With LAK, we obtain for a sheet of Bi2Br5Cl (remark: doubtful: the cell and its end members may not have kept one structure) a mixing energy relative to isostructural BiBr$_3$ and BiCl$_3$ sheets of 0.218 meV per atom.